At the RPBE//rev-vdW-DF2 level, the reaction MoO2(acac)2* → MoO(acac)2* + O* on Mo(321) (acac: acetylacetonate) (remark: this method puts whole depositions too far uphill) shows a Δ_rE for separately adsorbed species of -0.81 eV.

At the r2SCAN+rVV10 level, the etch step (*N)(*O)2Si(NH2) + H2O(g) → (*O)2Si(NH2)(OH) + *NH (H2O breaking the Si-N back bond) on a-Si2N2O slab carrying 1.7 NH2, 3.4 OH and 3.4 NH per nm² of surface (reacting Si: initial d(Si-O) = 1.63, 1.64 Å, d(Si-N) = 1.71, 1.72 Å, 1.72 Å bond broken, 1.18 nm² supercell) (remark: not checked against measurements; its edge-sharing tetrahedra may be unusually reactive; one patch of a glass that a learned potential made; one site of one small amorphous model; the surface is metastable, as it has a lower form) shows an E(product) − E(separated reactants) of -0.03 eV.

At the PBE0-D3(BJ) on r2SCAN+rVV10 geometries level, the reaction Hf-O + H2 → Hf-H + H-O of one molecule with one Hf-O bond in La2Hf2O7 with an amorphous structure (at one 2.15 Å bond picked for a low transition state and for a low product, with the attacked Hf bonded to 6 O, and the leaving O to 2 Hf and 2 La at angles of 90°, 123° and 126° to the bond) (remark: the same calculation in r2SCAN+rVV10 missed its lab check on reaction energies; a learned potential made the glass; other bonds change too; the search is unsure in glasses with a metal; the energy may include a settling of the glass) shows a Δ_rE relative to the infinitely separated molecule and glass, negative if exoergic of -0.19 eV.

According to r2SCAN+rVV10//rev-vdW-DF2, the surface reaction Al(CH2CHCH2)I2_ads → AlI2_ads + CH2CHCH2_ads on NiAl(100), Al termination (remark: this method puts whole depositions too far uphill; an adsorbate has partly split) has a Δ_rE for separately adsorbed species of -0.20 eV.

According to r2SCAN+rVV10//rev-vdW-DF2, AlI* dissociation to Al* + I* on O-precovered (8.9 nm⁻²) Al/Rh-terminated RhAl(110) (slab cell with a surface area of 1.01 nm²) (remark: this method puts whole depositions too far uphill; the surface itself rearranges; may include a further rebuilding of the surface) has a Δ_rE for separately adsorbed species of -0.14 eV.

At the r2SCAN+rVV10//rev-vdW-DF2 level, the reaction Ru(dmbd)(CO)* → Ru(CO)* + dmbd* on Al/Ru-terminated RuAl(110) (dmbd: 2,3-dimethylbutadiene) (remark: this method puts whole depositions too far uphill; the slab's lower magnetic state isn't used) shows a Δ_rE for separately adsorbed species of 0.65 eV.

According to rev-vdW-DF2, scission of surface-bound Pt(CO)2 into surface-bound Pt(CO) and CO on Pt(111) (remark: this method puts whole depositions too far uphill) has a Δ_rE for separately adsorbed species of -0.20 eV.

According to rev-vdW-DF2, the dissociation of adsorbed Si3H8 into adsorbed SiH3SiH2 and SiH3 on the Si-terminated NbSi2(10-12) surface precovered with 13.7 silicon atoms per nm² (slab cell with a surface area of 1.53 nm²) (remark: not checked against measurements; the layer has a lower arrangement that the search missed) has a Δ_rE for separately adsorbed species of -1.04 eV.

According to rev-vdW-DF2, the reaction HfI* → Hf* + I* on the Hf/N-terminated HfN(100) surface (remark: this method puts whole depositions too far uphill) has a Δ_rE for separately adsorbed species of 0.52 eV.

According to RPBE//rev-vdW-DF2, the reaction HCN* → CN* + H* on Rh(100) (remark: not checked against measurements) has a Δ_rE for separately adsorbed species of -0.06 eV.

According to r2SCAN+rVV10, the etch step (*N)2(*NH)SiF + CHF3(g) → (*N)2SiF2 + *NH(CHF2) (CHF3 breaking the Si-N back bond (to *NH)) on amorphous Si3N4 with 4.3 F and 4.3 NH per nm² (at the Si that starts bonded to F at 1.59, N at 1.69, N at 1.80 and N at 1.84 Å, whose 1.69 Å bond breaks, 1.16 nm² cell) (remark: not checked against measurements; one patch of a glass that a learned potential made; one site of one small amorphous model; other bonds change too; the surface is metastable, as it has a lower form) has a relative energy of the product at the best site found (separated reactants as zero) of 1.43 eV.

At the optB88-vdW//rev-vdW-DF2 level, the reaction Mo((CH3)3CN)2(CH3NCH2)(N(CH3)2)* → Mo((CH3)3CN)2(N(CH3)2)* + CH3NCH2* on Mo/Si-terminated tetragonal MoSi2(110) (remark: this method puts whole depositions too far uphill) shows a Δ_rE for separately adsorbed species of -1.41 eV.